Computed values

Formula & Space group & System & Theory & Result \\
\hline
tetragonal intermetallic SmHg$_{2}$Ga$_{2}$ & I4/mmm & - & PBEsol & formation energy from the elements -0.4 eV/atom \\
MoMnB₂ & #109 & - & r2SCAN & maximum atomic magnetic moment μ$_{max}$ 2.67 Bohr magnetons; saturation magnetic polarisation J$_{s}$ 0.79 T; spin polarization ratio at the Fermi energy (absolute value) 11 %; energy change from FM to the most stable non-FM ordering 5 meV per magnetic atom \\
tetragonal lithium nickel copper germanide Li$_{3}$NiCu$_{5}$Ge$_{3}$ & P4/nmm & - & derived from the RPA on formation and cohesion (on PBEsol's orbitals) & E$_{form}$(RPA) normalised by the number of Li atoms -0.88 eV \\
orthorhombic CrO$_{2}$Cl$_{2}$ & Fmm2 & - & PBE & calculated energy band gap 2.3 eV \\
tetragonal nickel telluride Ni$_{8}$Te & I4/mmm & - & r2SCAN+rVV10 & volume per atom 11 Å^3/atom \\
orthorhombic NaCa$_{2}$SbH$_{2}$ & Cmcm & - & r2SCAN & volume per atom 21 Å^3/atom \\
MnFe2Au & P4mm & transition: Néel & PBE force theorem, Monte Carlo & T_N (magnetic force theorem) 836 K \\
antiperovskite Fe$_{3}$NiN & - & - & PBE & crystallographic density D$_{x}$ 7.44 g/cc; energy relative to competing phases 27 meV atom⁻¹; E$_{coh}$ 5.01 eV/atom; D(E$_{F}$) 0.92 per eV per atom \\
orthorhombic YTiO$_{3}$ & - & - & r2SCAN+U+rVV10 & formation energy from the elements -3.6 eV/atom \\
orthorhombic intermetallic Ca$_{6}$NiZnSn & Immm & non-spin-polarized & r2SCAN & volume per atom 29 Å^3/atom \\
orthorhombic BaZn$_{2}$(BO$_{3}$)$_{2}$ & P2$_{1}$2$_{1}$2$_{1}$ & - & r2SCAN & calculated smallest valence-to-conduction band separation at the same k-point 4.05 eV \\
tetragonal Mn$_{2}$SeS & I$\bar{4}$2d & - & r2SCAN+rVV10 & maximum atomic magnetic moment μ$_{max}$ 4.12 Bohr magnetons; saturation magnetic polarisation J$_{s}$ 0.00 T; energy change from FM to the most stable non-FM ordering -180 meV per magnetic atom \\